Simulation summary

| Crystal | Case | Method | Remark | Heat of reaction ΔH at 298 K [kJ/mol] |
|---|---|---|---|---|
| gas-phase reaction Si(CH3)2(N(CH3)2)2 + SiH(OSiH3)3 → SiH(CH3)2(N(CH3)2) + Si(OSiH3)3(N(CH3)2) | second reactant: a molecular model of a hydride; surface modeled: silica | PBE0-D3(BJ)//ωB97X-D3(BJ) | not checked against measurements | -7.9 |